First-principles data

triclinic C12H16O2 [P-1]
functional: r2SCAN+rVV10
E_hull: 152 meV per atom
cohesive energy of the solid: 4.71 eV atom⁻¹
crystal density: 1.35 g/cc

monoclinic Mg2Pd5Pt5 [C2/m]
functional: DFT-r2SCAN
volume-normalised absorption cross-section of a small spherical particle in water over 400–700 nm: 16 μm²/μm³
volume-normalised absorption cross-section of a small spherical particle in water over 700–1350 nm: 3.2 μm²/μm³